When ordered Pb2MgGeSe0.5S3.5 (Fmm2) is calculated with DFT (r2SCAN), the electron effective mass is 0.19 m₀.
We ran mTASK on NbS2H (R3m) and found that its electron effective mass is 0.75 m₀.
When ordered CuCNSe0.75S0.25 (R3m) is calculated with DFT (r2SCAN) (remark: doubtful), the electron effective mass is 0.56 m₀.
We ran vdW-DF2 on Ca4PbTe5 (I4/mmm) and found that its electron effective mass is 0.17 m₀.
We ran DFT (r2SCAN) on Ba3La3YO9 (R3) and found that its electron effective mass is 0.59 m₀.
We ran OFR2 on ordered CsAl0.5Ga0.5C2O6 (P-1) and found that its electron effective mass is 1.28 m₀.
When a sheet of Ga2TeS (P-3m1) (4 layers) is calculated with rev-vdW-DF2, the electron effective mass is 0.13 m₀.
When ordered Sr0.25Ca1.75NH (R3m) is calculated with hybrid DFT (HSE06), the electron effective mass is 1.52 m₀.
We ran rVV10 on a sheet of LiScI4 (C2/m) (4-layer slab) (remark: doubtful) and found that its electron effective mass is 0.81 m₀.
We ran DFT (PBEsol) on Y4ScAlO9 (P21/c) and found that its electron effective mass is 0.56 m₀.
When a sheet of CdBr2 (P63mc) (1 layer) is calculated with HSE06+D3, the electron effective mass is 0.36 m₀.
We ran DFT (r2SCAN) on Ba2CaGeTe4 (P2/m) and found that its electron effective mass is 0.43 m₀.